Calculations on NaCl-type yttrium bismuthide with DFT (PBE) (remark: doubtful: it includes the strain energy of another functional's geometry) yield a ΔHf of -0.9 eV per atom. Experiment gives it a formation enthalpy of -44 kcal/mol, or -0.954 eV/atom (NaCl type). Calculations on the (11-20) surface of CdZnS2 [P3m1] (5.9 Å film) with DFT (PBEsol) yield a surface energy σ of 0.4 J m⁻². With PET-OMat-S (machine-learned potential), we obtain for Sn₂CuAu [No. 164] a bulk elastic modulus of 74 GPa. Calculations on ReMoS₄ [No. 8] with SevenNet-0 (machine-learned potential) (remark: doubtful: it includes the strain energy of another functional's geometry) yield a ΔHf of -0.6 eV per atom. With revPBE+U, we obtain for a thin (100)-oriented layer of NbTiO₄ (approximately 10 Å in thickness, {110}-oriented in the parent tetragonal frame, sulfur in place of the outermost oxygen) an E_vac − EF of 5.1 eV. With DFT (PBEsol), we obtain for GaIn₄P₅ [No. 44] an arithmetic mean of the Voigt and Reuss shear moduli of 35.35 GPa, a Young's modulus (Voigt–Reuss–Hill average) of 90.67 GPa, an isotropic Poisson ratio (VRH) of 0.282 and an empirical-model Hv of 5.339 GPa. Calculations on Bi_Sn in SnSi₃Ge₄ [No. 156] (sublattice concentration 1/4) with DFT (PBE) yield a density of electronic states g(E) within roughly 0.4 eV on either side of the Fermi level of 0.146 states/eV per atom. Calculations on a neutral Sn-on-Ge antisite (site 1 of 3) in SnGe3Si2N8 [Pm] (42-atom cell) with DFT (PBEsol) yield an average outward relaxation of the first-neighbor shell around the defect of 0.148 Å and a max. displacement of host atoms of 0.296 Å.